Computed values

Q: What does revTPSS give for CuAu-type In₀.₅Ga₀.₅As (4.5 GPa)?
A: The calculated smallest direct gap is 0.352 eV.
Measurements on In0.5Ga0.5As (alloy, F-43m) at ambient pressure find a band gap of 0.75 eV.

Q: What does HSE06 give for anatase titanium dioxide?
A: The calculated smallest direct gap is 3.915 eV.
As measured, it has a smallest direct gap of 3.5 eV (anatase).